First-principles data

With DFT-r2SCAN, we obtain for AgPd9Ir4Cr8Mg2 (P4/mmm) an energy above competing phases of -1 meV/atom and a states at Fermi level of 0.47 per eV per atom.
With DFT-r2SCAN, we obtain for Zr15YO12N13 (R3) a net magnetic moment of 0.0 μB/atom.
Calculations on a (130)-oriented surface of Pa3GeSe2 (Immm) with r2SCAN+D4 yield a work function of 3.0 eV.
With DFT-r2SCAN, we obtain for a (210)-oriented surface of TiSi2O6 (P4_32_12) a surface energy of 1.5 J/m2.
With DFT-r2SCAN, we obtain for Li2Sr3Y2Mg11N12 (C2/m) a formation energy of -0.9 eV/atom.
Calculations on Ba3Cr2O8 (C2) with r2SCAN+U yield a shear modulus of 35 GPa and a Young's modulus of 91 GPa.
With DFT-r2SCAN, we obtain for PdNiSi2 (P2_1/m) a formation energy of -0.5 eV/atom.
Calculations on orthorhombic perovskite CoYO3 with r2SCAN+U yield a net magnetic moment of 0.0 μB/atom.
Calculations on Al12Cd4BaSe9S12 (Fmm2) with DFT-r2SCAN yield a density of 3.55 g/cm³, an energy above competing phases of 28 meV/atom and a cohesive energy of 3.96 eV/atom.
Calculations on GaSi3O3N3 (P-6m2) with DFT-r2SCAN yield a density of 2.63 g/cm³, an energy above competing phases of 245 meV/atom and a cohesive energy of 5.68 eV/atom.
Calculations on a (100)-oriented surface of PtMnSi (Pnma) with DFT-r2SCAN yield a surface energy of 1.3 J/m2.
Calculations on MgLu2GeO6 (P2_1/c) with DFT-HSE06 yield a calculated least direct gap of 6.56 eV, a density of 8.46 g/cm³ and an energy above competing phases of 26 meV/atom.
With rev-vdW-DF2, we obtain for In2ScSe4 (R-3m) a volume of 28 Å³/atom.
Calculations on the (001) surface of Y3Ge4Br (Pmmn) with r2SCAN+rVV10 yield a work function of 3.4 eV.
With DFT-HSE06, we obtain for Ge3SiO8 (I-42m) a calculated band gap of 4.8 eV.
With DFT-HSE06, we obtain for chalcopyrite GaAgSe2 a calculated band gap of 1.4 eV. When GaAgSe2 (I-42d) is measured, the band gap is 1.83 eV (chalcopyrite, 300 K).